{"formula": "α-Al2O3", "sg": "#167", "case": "V_O-V_O complex, spin-polarized, total moment 0 μB at charge state 0 and 1 μB at charge state -1", "xc": "HISS", "remark": "such barriers missed their lab check, and real ones can be far lower", "classical capture barrier from the configuration-coordinate curves (electron capture at charge 0) [eV]": 0.05, "Marcus capture barrier (electron capture at charge 0) [eV]": 0.02}
{"formula": "CoAl", "sg": "#221", "case": "under (123)[11-1] shear, all other stress components relaxed", "xc": "r2SCAN meta-GGA", "remark": "run without spin, though a magnetic state lies lower at the highest stress", "lowest phonon frequency (over a small supercell's wavevectors without the translations, negative if imaginary, at 21% shear strain) [THz]": 2.50}
{"formula": "hydroxylated monoclinic ZrO2(-111) surface (4.5 bridging OH/nm²)", "case": "C atom (bonded to 3 H and Si; one of 3 alike) of intact adsorbed SiHMe3, adsorption density 0.75 nm⁻²", "xc": "r2SCAN ΔSCF on r2SCAN+rVV10 geometries", "remark": "not checked against measurements", "core-level C 1s binding-energy shift (relative to C bonded to 3 H and Si in gaseous SiHMe3) [eV]": -0.58, "initial-state part of the C 1s shift (relative to C bonded to 3 H and Si in gaseous SiHMe3) [eV]": 0.42, "final-state (screening) part of the C 1s shift (relative to C bonded to 3 H and Si in gaseous SiHMe3) [eV]": -1.00}
{"formula": "an adlayer of CH2CHCHCH2 on Rh(100)", "case": "1.16 nm² cell", "xc": "rev-vdW-DF2", "work function (0.9 per nm²) [eV]": 4.79, "mean Bader charge per adsorbate (0.9 per nm²) [e]": -0.15, "work function (1.7 per nm²) [eV]": 4.38, "mean Bader charge per adsorbate (1.7 per nm²) [e]": -0.20, "work function (2.6 per nm²) [eV]": 4.14, "mean Bader charge per adsorbate (2.6 per nm²) [e]": -0.25}
{"formula": "clean TiN(100) surface", "case": "ordered monolayer of the thiol C6HF5S (R-SH → RS* + ½ H2, R = pentafluorophenyl)", "xc": "rev-vdW-DF2", "remark": "this kind of calculation missed its lab check", "packing density with the lowest energy per molecule (out of 2.8, 3.2 and 3.74) [molecules/nm²]": 2.80}
{"formula": "Ti-alloyed polar Pca2₁ HfO2 with Ti on 12.5% of cation sites", "case": "(111)-oriented film at 0% epitaxial strain, biaxial, one Hf28Ti4O64 special quasirandom structure, uniform switching through the t-phase", "xc": "DFT (PBEsol)", "remark": "not checked against measurements; the tetragonal structure is distorted", "switching barrier [meV per formula unit]": 62.3, "energy of the reversed state relative to the start, with the dopants left in place [meV per formula unit]": 2.1, "spontaneous polarization (half the charge switched along c) [μC/cm²]": 55.1}
{"formula": "amorphous SiO2 with 1.4 free OH groups per nm²", "case": "one impact of a neutral 5 eV Cl atom, θ = 0° from the surface normal, impact parameter b = 0.34 Å (O, depth 0.6 Å) and 1.46 Å (Si, depth 1.2 Å), T_slab = 0 K, depth = 0 at the topmost host atom, negative above", "xc": "r2SCAN molecular dynamics", "remark": "the total energy wasn't well conserved; one trajectory, not a mean; a learned potential made the glass", "kinetic energy of the projectile (at 112.1 fs) [eV]": 0.32, "kinetic energy of the projectile (at 152.6 fs) [eV]": 0.26, "kinetic energy of the projectile (at 193.1 fs) [eV]": 0.18, "kinetic energy of the projectile (at 233.6 fs) [eV]": 0.13}
{"formula": "the reaction AlH2(Cp)* → AlH2* + (Cp)* on Al-terminated Ni2Al3(10-11)", "xc": "RPBE//rev-vdW-DF2", "remark": "an adsorbate's ring lies on the surface, and has nearly left its metal; an earlier saddle may be higher; no saddle was found on the path", "energy of the proposed path's top above the adsorbed reactant [eV]": 0.01}
{"formula": "O-precovered (14.5 atoms/nm²) Si termination of tetragonal MoSi2(112) with one I adatom added", "case": "simulation cell of 1.24 nm² in the surface plane", "xc": "rev-vdW-DF2", "remark": "the surface itself rearranges; the layer rearranges into a lower form than its reference; the layer has a lower arrangement that the search missed; may include a further rebuilding of the surface", "work function change on adsorption [eV]": -0.45}
{"formula": "interstitial H in amorphous In-Si-Zn-O with an In:Si:Zn atomic ratio of 3:1:2", "case": "model 6 (145 atoms/cell), Fermi level at EC, reservoir ½H2", "xc": "HISS", "remark": "a learned potential made the glass; the activation energy is too high, to judge by measurements on In-Ga-Zn oxides", "lowest formation energy plus long-range migration barrier (charge +1) [eV]": 0.66}
{"formula": "amorphous In-Ga-O with In:Ga = 1:5", "case": "O atom (bonded to 2 In and 1 Ga at 1.79 to 2.17 Å), pristine structure from quench run 8", "xc": "r2SCAN meta-GGA", "remark": "such values missed their lab check; a learned potential made the glass", "quadrupole coupling C_Q of ¹⁷O [MHz]": 5.44, "field-gradient asymmetry η": 0.49}
{"formula": "monoclinic HfO2", "sg": "P21/c", "case": "N on O's site next to Sr on Hf's site, charge -1, on the O site with 3 Hf at 2.04 to 2.14 Å", "xc": "r2SCAN meta-GGA", "remark": "such values missed their lab check", "initial-state O 1s binding-energy shift from the perfect crystal (one atom 2.5 Å from the defect's centre) [eV]": -0.51, "initial-state O 1s binding-energy shift from the perfect crystal (one atom 2.7 Å from the defect's centre, the 3rd highest in value of 3 sorts there) [eV]": -0.91, "initial-state O 1s binding-energy shift from the perfect crystal (one atom 2.7 Å from the defect's centre, the 2nd highest in value of 3 sorts there) [eV]": 0.20, "initial-state O 1s binding-energy shift from the perfect crystal (one atom 2.7 Å from the defect's centre, the highest in value of 3 sorts there) [eV]": 1.86, "initial-state O 1s binding-energy shift from the perfect crystal (one atom 3.0 Å from the defect's centre, the lower in value of 2 sorts there) [eV]": -0.39, "initial-state O 1s binding-energy shift from the perfect crystal (one atom 3.0 Å from the defect's centre, the higher in value of 2 sorts there) [eV]": 0.22}
{"formula": "otherwise clean Si(001)-2×1", "case": "reaction Si2H5* → SiH(SiH3)* + H* (decomposition of an adsorbed fragment; the group's H moves to a surface Si atom that is two bonds from its site, and its Si atom bonds to a surface Si atom that is two bonds from its site) at the two atoms of one dimer (Si-Si2H5 and Si-H), 2.36 nm² cell", "xc": "transition-state theory on HSE06-D3(BJ)//r2SCAN+rVV10", "remark": "r2SCAN+rVV10 missed its lab check on barriers; a bare dimer is flat rather than buckled in some state; a lower path may exist; its electronic state is in doubt; other bonds change too; the reference surface relaxed to a lower form", "log10 of the rate constant of crossing the barrier in s⁻¹ (400 °C)": 5.0, "log10 of the rate constant of crossing the barrier in s⁻¹ (600 °C)": 7.1, "log10 of the rate constant of crossing the barrier in s⁻¹ (800 °C)": 8.4}
{"formula": "reaction 3 AlH3(N(CH3)3)(g) + IrF6(g) → Ir(s) + 3 AlHF2(g) + 3 N(CH3)3(g) + 3 H2(g)", "xc": "ωB97M-V with measured sublimation enthalpies", "remark": "this method missed its lab check", "reaction enthalpy at 298 K [eV]": -13.94}
{"formula": "hydroxylated anatase TiO2 (001) facet with 4.7 singly coordinated OH groups per nm²", "case": "surface Ti atom (bonded to 5 O, and to C of the adsorbate; 1.5 Å below the adsorbate-free surface's top heavy atom) beside intact adsorbed 1,3-dimethylimidazol-2-ylidene, adsorption density 0.78 nm⁻²", "xc": "r2SCAN ΔSCF on r2SCAN+rVV10 geometries", "remark": "the real surface's full reconstruction is left out; its calibration, in a metal, may not carry over; at best metastable, as a reacted form is lower; less sure for a transition metal in a compound", "core-level Ti 2p3/2 binding energy (from the vacuum level of the adsorbate-free surface, calibrated to one measured line) [eV]": 463.32}
{"formula": "W(110) slab with a p(2×1) array of O adatoms in threefold-coordinated hollows (½ monolayer)", "case": "N atom (in C2H6N; bonded to 2 C, and to 2 W of the surface) of the adsorbed product of the step SiMe3(NMe2) → SiMe3* + NMe2*, adsorption density 0.88 nm⁻²", "xc": "r2SCAN ΔSCF on r2SCAN+rVV10 geometries", "remark": "its lab check passed, but had no case like this; the product may have lower forms", "core-level N 1s binding energy (from the Fermi level, calibrated to one measured line) [eV]": 398.45}
{"formula": "gaseous SCl2", "case": "name: sulfur dichloride", "xc": "G0W0@ωB97X-D3(BJ)//ωB97X-D3(BJ)", "remark": "not checked against measurements", "binding energy of occupied level 7 (counted from the highest, with levels of like energy grouped) [eV]": 21.5, "binding energy of occupied level 8 (counted from the highest, with levels of like energy grouped) [eV]": 26.2, "binding energy of occupied level 9 (counted from the highest, with levels of like energy grouped) [eV]": 28.0}
{"formula": "freestanding (-111)-oriented monoclinic Hf0.5Zr0.5O2 (P21/c) thin film with a thickness of 6 cation layers", "case": "Hf and Zr in alternate planes, bare, doped with 1 Ce for Hf per 44 Å² cell, dopants in the middle layers", "xc": "r2SCAN+rVV10", "remark": "not checked against measurements", "solution energy (taking up fluorite CeO2 and giving off monoclinic HfO2) [eV per Ce]": 0.909, "magnitude of the change on doping in the vacuum-level step [eV]": 0.09}
{"formula": "O vacancy with added N near the Al2O3/As-terminated In0.5Ga0.5As(001) interface", "case": "in amorphous Al2O3, 1.0 Å from interface 1, where the upper (001) face of In0.5Ga0.5As, terminated by As, meets Al2O3", "xc": "HSE06 hybrid DFT", "remark": "one site in one model; includes a wider rearrangement of the stack; not checked against measurements", "passivation reaction energy (negative if exothermic) exchanging atoms with N2 molecules (Fermi level at mid-gap of In0.5Ga0.5As) [eV]": -1.13, "passivation reaction energy (negative if exothermic) from NH3, releasing 3/2 H2 (Fermi level at mid-gap of In0.5Ga0.5As) [eV]": -0.02}
{"formula": "amorphous In-Zn oxide (In:Zn = 1:1)", "case": "In atom (with a share of the trapped electrons; neighbours O at 2.16, 2.26, 2.27, 2.29 and 2.29 Å; nearest metal Zn at 3.13 Å; 1.96 Å from the defect) at an O vacancy (charge 0; the missing O was bonded to 3 In; nearest metals In at 2.0 Å, In at 2.3 Å, In at 2.6 Å, Zn at 3.2 Å and Zn at 3.3 Å)", "xc": "r2SCAN meta-GGA", "remark": "not checked against measurements; a learned potential made the glass; it may ionize in a larger cell; with the core hole its sign may differ", "initial-state In 1s binding-energy shift (relative to its element's mean in the defect-free film) [eV]": 0.35, "initial-state In 1s binding-energy shift (relative to the same atom without the defect) [eV]": 0.53}
{"formula": "reaction of VOCl3 with HI to form VOCl2I and HCl in the gas phase", "xc": "PW6B95-D3(BJ)//ωB97X-D3(BJ)", "remark": "the same calculation in ωB97M-V missed its lab check on activation energies", "activation enthalpy at 298 K (from separated reactants, singlet path) [kJ/mol]": 61.4}
{"formula": "the reaction AlH(CH3)2* → AlH(CH3)* + CH3* on Al/Ir-terminated IrAl(110) precovered with 2.9 PF3 per nm²", "case": "1.02 nm² cell", "xc": "RPBE//rev-vdW-DF2", "remark": "a bond is so stretched that an adsorbate may be little more than its pieces; the layer rearranges into a higher form than its reference, and a lower one may exist", "activation barrier from the adsorbed reactant [eV]": 0.56, "reverse activation barrier from the separately adsorbed products [eV]": 1.00}
{"formula": "CH3CHI adsorbed on Mo(110) precovered with 5.3 I per nm²", "case": "1.12 nm² cell", "xc": "rev-vdW-DF2", "remark": "the layer rearranges into a higher form than its reference, and a lower one may exist", "shortest bond from adsorbate C to surface Mo [Å]": 2.23, "shortest bond from adsorbate I to surface Mo [Å]": 2.77, "C-H bond length within the adsorbate [Å]": 1.10, "C-C bond length within the adsorbate [Å]": 1.51, "C-I bond length within the adsorbate [Å]": 2.28}
{"formula": "clean AlN(10-10)", "case": "C atom (in C6H14N; bonded to 3 H and C; C-C 1.53 Å; one of 2 alike) of the adsorbed product of the step SiH3(NiPr2) → SiH3* + NiPr2*, adsorption density 1.08 nm⁻²", "xc": "r2SCAN on r2SCAN+rVV10 geometries", "remark": "the product may have lower forms", "Bader charge of C (ground state) [e]": -0.17, "Bader charge of C (with the core hole, counting its charge) [e]": -1.21, "adsorbate's gain of Bader electrons with the core hole (which overstates the charge transfer)": 0.17, "range of the initial-state C 1s shifts over the like atoms (highest less lowest) [eV]": 0.08}
{"formula": "WOF4 on the Si-terminated tetragonal WSi2(112) surface at an initial W coverage of 18.5 atoms/nm²", "case": "simulation cell of 1.24 nm² in the surface plane", "xc": "r2SCAN+rVV10//rev-vdW-DF2", "remark": "the same calculation in rev-vdW-DF2 missed its lab check on clean surfaces; an adsorbed state may be short-lived; it may split as it lands; the layer is metastable; it binds differently on the clean surface", "change in adsorption energy from the clean surface (positive if weaker) [eV]": -5.74}
{"formula": "cubic Sc2O3", "sg": "Ia-3", "case": "interstitial H next to interstitial H, charge 0, atom: O with 4 Sc at 2.07 to 2.17 Å, 2.2 Å from the defect", "xc": "HSE06 ΔSCF on r2SCAN geometries", "remark": "such values missed their lab check", "core-level O 1s binding-energy shift (relative to the perfect crystal) [eV]": -0.09}
{"formula": "4H-SiC", "case": "Pd_Si, 4H polytype, charge -2, spin 1, on the hexagonal site of Si, about C3v symmetry, nucleus: Si with 4 C at 1.81 to 1.91 Å, 3.1 Å from the atom with the most spin, mean of 3 alike", "xc": "HSE06 hybrid DFT", "remark": "the ground state is unsure; the isotropic part lacks core polarization", "isotropic ²⁹Si hyperfine coupling a [MHz]": 6.15, "axial ²⁹Si hyperfine coupling b (A∥ = a + 2b) [MHz]": -0.41}
{"formula": "Zr(CH3)Br3* + H* → ZrBr3* + CH4* step on Al-terminated ZrAl3(110) with the D0₂₃ structure", "xc": "r2SCAN+rVV10//rev-vdW-DF2", "remark": "this method puts whole depositions too far uphill", "reaction energy (each species adsorbed separately) [eV]": 0.44}
{"formula": "Hf-on-Zn substitutional defect near the amorphous HfO2/amorphous InGaZn4O7 heterointerface", "case": "z = 1.5 Å into a-InGaZn4O7 (z = 0 at interface 1), bonding neighbors: 4 O", "xc": "HSE06 hybrid DFT", "remark": "one site in one model; shallow levels aren't counted; includes a wider rearrangement of the stack", "stable charge across the gap of amorphous InGaZn4O7 [e]": 2}
{"formula": "gas-phase ion-pair formation e⁻ + Nb(iPr)Cl4 → Nb(iPr)Cl3⁺ + Cl⁻ + e⁻", "xc": "B2GP-PLYP-D3(BJ)//ωB97X-D3(BJ)", "remark": "not checked against measurements", "thermochemical threshold energy at 0 K [eV]": 6.74}
{"formula": "Cd-substituted cubic BN (F-43m) ([Cd] = 5.3×10²¹ cm⁻³, 6.25% of B sites)", "case": "neutral dopants in a periodic supercell, undoped r2SCAN lattice parameters, without SOC", "xc": "LAK on r2SCAN geometries", "remark": "not checked against measurements; its carriers are neither clearly free nor bound; the valence band edge is ill-defined", "computed mean energy of the lowest minority-spin impurity band in the gap (above the valence band edge) [eV]": 0.28, "computed bottom of the lowest minority-spin impurity band in the gap (above the valence band edge) [eV]": 0.09, "computed top of the lowest minority-spin impurity band in the gap (above the valence band edge) [eV]": 1.03, "filling of the lowest minority-spin impurity band in the gap [%]": 96, "share on Cd of the lowest minority-spin impurity band in the gap [%]": 25, "share on Cd's neighbors of the lowest minority-spin impurity band in the gap [%]": 48}
{"formula": "InGaZnO4 quenched into the amorphous state at 270 K ps⁻¹", "case": "O atom (neighbours In at 2.03 Å (which has 5 O), In at 2.15 Å (5 O), In at 2.28 Å (6 O)), undefected host, quenched structure no. 8, broadening width 1 eV, energies corrected to reproduce the experimental peak in ZnO", "xc": "r2SCAN with a full core hole", "remark": "not checked against measurements; a learned potential made the glass", "peak cross-section of the O K-edge absorption (1st of 4 peaks) [Mb]": 1.04, "peak cross-section of the O K-edge absorption (2nd of 4 peaks) [Mb]": 0.77, "peak cross-section of the O K-edge absorption (3rd of 4 peaks) [Mb]": 0.42, "peak cross-section of the O K-edge absorption (4th of 4 peaks) [Mb]": 0.52}